Computed values

Sr₂SbI (R-3m)
functional: r2SCAN+rVV10
density: 4.48 g/cm³
energy relative to competing phases: 9 meV/atom
atomisation energy per atom: 3.61 eV per atom

chalcopyrite CuGaSe₂
functional: DFT (r2SCAN)
density: 5.54 g/cm³
energy relative to competing phases: -42 meV/atom
atomisation energy per atom: 3.52 eV per atom
experimental value: density 5.56 g/cm³ (chalcopyrite), cohesive energy 3.456 eV per atom (heat of atomization)

Ba₂SbBr (R-3m)
functional: r2SCAN+rVV10
density: 4.76 g/cm³
energy relative to competing phases: 29 meV/atom
atomisation energy per atom: 3.98 eV per atom

Ag2ZnI4 (I-42m)
functional: DFT (r2SCAN)
density: 5.05 g/cm³
energy relative to competing phases: 1 meV/atom
atomisation energy per atom: 2.23 eV per atom